α-aluminum(III) oxide (No. 167), Be incorporated on the Al sublattice, charge +2, spin 3/2, about C3 symmetry, nucleus: Al with 6 O at 1.83 to 2.00 Å, 2.0 Å from the atom with the most spin by r²SCAN on HSE06 geometries → quadrupole coupling eQVzz/h of ²⁷Al 5.86 MHz, net spin on the atom (in its Voronoi cell) -0.016 electrons
wurtzite aluminium nitride (No. 186), S incorporated on the N sublattice, charge 0, spin 1/2, about Cs symmetry, nucleus: Al with 4 N at 1.88 to 1.91 Å, 3.26 Å from the atom with the most spin by PBEsol on HSE06 geometries → quadrupole coupling eQVzz/h of ²⁷Al -2.05 MHz, net spin on the atom (in its Voronoi cell) 0.013 electrons